Simulation summary

Within r²SCAN, ZnCdMg (space group Imma, No. 74) is found to have a density ρ of 5.868 g cm⁻³, an average distance from each atom to its closest neighbor of 2.826 angstrom, a unit cell dimension a of 5.303 angstrom, a cell parameter along the b axis of 5.673 angstrom, a unit cell dimension c of 7.605 angstrom and a ⟨d_NN⟩ (Cd site, 12-fold coordination) of 2.963 angstrom. Within GGA-PBEsol, Cd3Se2Te (space group Pmm2, No. 25) is found to have a density ρ of 5.738 g cm⁻³, an average distance from each atom to its closest neighbor of 2.667 angstrom, a unit cell dimension a of 4.403 angstrom, a cell parameter along the b axis of 13.21 angstrom, a unit cell dimension c of 6.197 angstrom and a ⟨d_NN⟩ (Cd site, 4-fold coordination) of 2.694 angstrom. Within HSE, ZnInAsTe (space group R3m) is found to have a density ρ of 5.531 g cm⁻³, an average distance from each atom to its closest neighbor of 2.551 angstrom, a unit cell dimension a of 4.328 angstrom, a unit cell dimension c of 21.25 angstrom and a ⟨d_NN⟩ (Te site, 4-fold coordination) of 2.720 angstrom. Within r²SCAN, V6AlZn (space group Amm2) is found to have a density ρ of 6.122 g cm⁻³, an average distance from each atom to its closest neighbor of 2.539 angstrom, a unit cell dimension a of 4.303 angstrom, a cell parameter along the b axis of 5.715 angstrom, a unit cell dimension c of 8.780 angstrom and a ⟨d_NN⟩ (Zn site, 12-fold coordination) of 2.696 angstrom. Al2AgNaS4 (space group I-4, No. 82) was studied in HSE, where its density ρ equals 2.939 g cm⁻³ and its unit cell dimension a equals 5.950 angstrom. Within GGA-PBEsol, CuPt2Rh (space group Pmmm, No. 47) is found to have a density ρ of 16.71 g cm⁻³, an average distance from each atom to its closest neighbor of 2.673 angstrom, a unit cell dimension a of 2.712 angstrom, a cell parameter along the b axis of 3.796 angstrom, a unit cell dimension c of 5.371 angstrom and a ⟨d_NN⟩ (Rh site, 12-fold coordination) of 2.698 angstrom. CdCu2GeS2Te2 (space group Fmm2, No. 42) was studied in r²SCAN, where its density ρ equals 5.471 g cm⁻³, its average distance from each atom to its closest neighbor equals 2.416 angstrom, its unit cell dimension a equals 8.240 angstrom, its cell parameter along the b axis equals 8.285 angstrom, its unit cell dimension c equals 11.23 angstrom and its ⟨d_NN⟩ (Ge site, 4-fold coordination) equals 2.442 angstrom. Within r²SCAN, VZr2HfN4 (space group I4/mmm, No. 139) (remark: not the ground state) is found to have a density ρ of 8.506 g cm⁻³, an average distance from each atom to its closest neighbor of 2.243 angstrom, a unit cell dimension a of 4.512 angstrom, a unit cell dimension c of 8.973 angstrom and a ⟨d_NN⟩ (V site, 6-fold coordination) of 2.252 angstrom.